Computed values

When ZnCdTiSnO6 (R3, no. 146) is calculated with LDA (remark: doubtful: it includes the strain energy of another functional's geometry), the formation energy referenced to the R3 phases of Cd2TiSnO6 and Zn2TiSnO6 is 3.237 meV/atom.